First-principles data

the (110) AuCu surface (Pm-3m) (film thickness 4.3 Å) was studied in LDA, where its calculated band gap equals 0.0 eV.